First-principles data

* Rb2CdZnF6 [Fm-3m]: DFT-r2SCAN formation energy per atom -2.78 eV/atom
* Pb₂CdI₆ [#162]: PET-OMAD-S+D3(BJ) (machine-learned potential) (remark: without LO-TO splitting) highest Γ-point phonon frequency 123 cm^-1
* Ga₂Al₂Te₃S₃ [#8]: rVV10 bulk elastic modulus 34 GPa
* Sn2SiS2Se4 [P3m1], at 2 GPa: r2SCAN+D3(BJ) lowest zone-center optical phonon frequency (negative if imaginary) 25.53 cm^-1